Computed values

When the (110) surface of Sr4ZnIn (space group P4/mmm) (11.2 Å film) is calculated with SevenNet-0 (machine-learned potential), the surface energy is 0.26 J m-2.